Computed values

## Mg2Rh3Bi (P-3m1)
r²SCAN results
rigidity modulus: 61 GPa
Young modulus: 160 GPa

## orthorhombic YF3 (Pnma)
r²SCAN results
magnetic moment: 0.00 μ_B/atom

## Al<sub>2</sub>NiMn (#123)
r²SCAN results
B<sub>0</sub>: 112 GPa

## ordered Hf<sub>0.5</sub>Ti<sub>0.5</sub>C (#166)
r²SCAN results
V/N: 11.3 Å3/atom

## (0 1 0) Cd<sub>2</sub>HgTe<sub>2</sub>Se surface (#36)
r2SCAN+rVV10 results
surface energy γ: 0.30 J/m²

## MgLi<sub>6</sub>H<sub>8</sub> (#225)
r²SCAN results
calculated density: 0.91 g/cm3
cohesive energy per atom: 2.40 eV atom⁻¹

## thortveitite-type zinc pyrophosphate
r²SCAN results
formation enthalpy: -2.18 eV atom⁻¹
experiment: Zn2P2O7 (C2/c): formation enthalpy -600 kcal/mol (single crystal, 298.15 K)

## pyrophanite (manganese titanate)
derived from the RPA on the spins' coupling (on r2SCAN+U's orbitals) results
E<sub>FM</sub> − E<sub>AFM</sub> for the lowest antiparallel configuration (RPA): 29 meV per magnetic atom

## n = 2 Ruddlesden–Popper Ti<sub>2</sub>Sr<sub>3</sub>O<sub>7</sub>
r2SCAN+rVV10 results
rigidity modulus: 95 GPa
Young modulus: 238 GPa

## AlCo<sub>5</sub>Zr<sub>2</sub>B<sub>2</sub> (#127), double counting: fixed, bands: r2scan, kelvin: 600
r2SCAN+DMFT at 600 K with a fixed double counting results
magnetic-ion PDOS normalized to the total DOS at the poorer DMFT gap edge (0 when the gap is absent or determined by a wide band): 0.00 %

## Ag<sub>7</sub>Na<sub>6</sub> (#166)
r2SCAN, at 300 K with vibrations results
V(300 K) from r2SCAN with phonon contributions: 22.52 Å3/atom

## GaTi<sub>3</sub>C<sub>2</sub> MAX phase
r²SCAN results
formation enthalpy: -0.93 eV atom⁻¹

## anti-Ruddlesden-Popper Sr4P2O (I4/mmm)
AFQMC on cohesion (with the RPA's size correction) results
AFQMC cohesive energy: 4.081 eV atom⁻¹
correlation fraction of the cohesive energy (E<sub>coh</sub>^corr/E<sub>coh</sub>): 38 %

## Ti3N2 (R-3c)
r²SCAN results
magnetic moment: 0.00 μ_B/atom

## Ca<sub>2</sub>Ba<sub>2</sub>As<sub>2</sub>O (#139)
r²SCAN results
calculated band gap: 0.84 eV

## Hf<sub>2</sub>Ba<sub>3</sub>O<sub>7</sub> (#139)
the RPA on formation and cohesion (on r2SCAN's orbitals) results
atomisation energy per atom within the random phase approximation (RPA): 6.48 eV atom⁻¹
formation energy E<sub>f</sub> at the RPA level: -3.54 eV atom⁻¹

## Ge<sub>3</sub>Te<sub>4</sub> (#166)
rev-vdW-DF2 results
calculated density: 6.28 g/cm3
energy relative to the most stable decomposition products: 29 meV atom⁻¹
DOS(E<sub>F</sub>): 0.65 per eV per atom

## AlCdAgTe<sub>3</sub> (#9)
r2SCAN+rVV10 results
magnetic moment: 0.00 μ_B/atom

## (0 1 0) CdHgSeS surface (#9)
r²SCAN results
surface energy γ: 0.29 J/m²

## NbRh4In3 (I4/mmm)
r²SCAN results
V/N: 16.3 Å3/atom

## Ti<sub>3</sub>Mn<sub>2</sub>O<sub>8</sub> (#12)
HSE06 results
calculated minimum direct band gap: 3.18 eV
calculated density: 4.33 g/cm3
energy relative to the most stable decomposition products: 30 meV atom⁻¹

## Li2MgSiSe4 (I-4)
r²SCAN results
formation enthalpy: -1.14 eV atom⁻¹

## (1 1 0) Mn<sub>2</sub>ScB<sub>2</sub> surface (#139)
r²SCAN results
vacuum work function: 3.83 eV

## Li4RuH5 (I4/m), (112) surface
r²SCAN results
surface energy γ: 0.64 J/m²